gaseous BaH (name: barium monohydride) was studied in G0W0@ωB97X-D3(BJ)//ωB97X-D3(BJ) (remark: not checked against measurements), where its binding energy of occupied level 1, counted from the highest, with levels of like energy grouped equals 4.9 eV, its binding energy of occupied level 2, counted from the highest, with levels of like energy grouped equals 7.6 eV and its binding energy of occupied level 3, counted from the highest, with levels of like energy grouped equals 7.8 eV.